(101) SrPd₂Al₉ surface (I4₁/amd), outermost layer Sr, subsurface 2 Al and, on the other side, outermost layer 2 Al, subsurface 2 Al and 3 Al
functional: r2SCAN
average surface formation energy: 0.84 J/m²
mean direction-averaged surface stress (tensile positive): 1.2 N/m

Mo2FeB2 (P4/mbm), (110) surface, ending in Mo over 2 Fe and, on the other side, ending in B over Mo2B2
functional: r2SCAN
average surface formation energy: 3.44 J/m²
mean direction-averaged surface stress (tensile positive): 3.1 N/m

CrMnAs (P4/nmm), (101) surface, ending in Mn over Cr
functional: r2SCAN
average surface formation energy: 1.07 J/m²
mean direction-averaged surface stress (tensile positive): 0.4 N/m

(010) Ho₂Ni₂In surface (Cmmm), outermost layer Ho, subsurface Ni and, on the other side, outermost layer In, subsurface Ho
functional: r2SCAN
average surface formation energy: 1.28 J/m²
mean direction-averaged surface stress (tensile positive): 0.6 N/m